Calculated properties

β-Si₃N₄(0001) slab with 6.0 NH₂ and 6.0 NH surface sites per nm², reaction N-Zr(NMe2)3* + NH3 + NH3 → N-Zr(NH2)(NMe2)2* + HNMe2 + NH3 (co-reactant's ligand exchange; following N-H* + Zr(NMe2)4 → N-Zr(NMe2)3* + HNMe2; the grafted Zr is bonded to one NH and one NH2 of the surface), 1.50 nm² cell
functional: r2SCAN+rVV10
H-N distance at the transition state (a bond that the reaction forms, shorter of two): 1.14 Å
H-N distance at the transition state (a bond that the reaction forms, longer of two): 1.49 Å
TS bond length of the new Zr-N bond: 2.32 angstrom
transition-state N-H bond length, shorter of the two bonds broken: 1.16 angstrom
transition-state N-H bond length, longer of the two bonds broken: 1.54 angstrom
TS bond length of the scissile Zr-N bond: 2.32 angstrom

α-cristobalite SiO₂(101) with a single-silanol density of 4.9 nm⁻², reaction O-Zr(NEtMe)3* + H2 → O-ZrH(NEtMe)2* + HNEtMe (co-reactant's ligand exchange; following O-H* + Zr(NEtMe)4 → O-Zr(NEtMe)3* + HNEtMe; the grafted Zr is bonded to one O and one OH of the surface), 1.63 nm² cell
functional: r2SCAN+rVV10
TS bond length of the new H-N bond: 1.23 angstrom
TS bond length of the new Zr-H bond: 2.05 angstrom
H-H distance at the transition state (a bond that the reaction breaks): 1.12 Å
TS bond length of the scissile Zr-N bond: 2.45 angstrom
lower limit on νi of the TS imaginary mode: 564 cm⁻¹